Computed values

* Al(CH3CH(CH2)CH3)I adsorbed on Al-terminated D023-ZrAl3(110): optB88-vdW//rev-vdW-DF2 (remark: the same calculation in rev-vdW-DF2 missed its lab check) formation energy relative to Al(s), CH4(g), HI(g) and H2(g) -0.12 eV
* GeSe2 in non-crystalline form, one He atom, in the limiting constriction of one cell, whose centre lies 2.21 Å from the nearest atom of the undistorted network, shortest contact 2.81 Å for He···Se: r2SCAN on r2SCAN+rVV10 geometries (remark: not checked against measurements; a learned potential made the glass) permeation energy barrier ΔE_perm (top of the easiest pathway through the glass, with the free gas as zero) 0.36 eV, bottleneck energy of the easiest diffusion path through the glass, relative to the most stable site 0.34 eV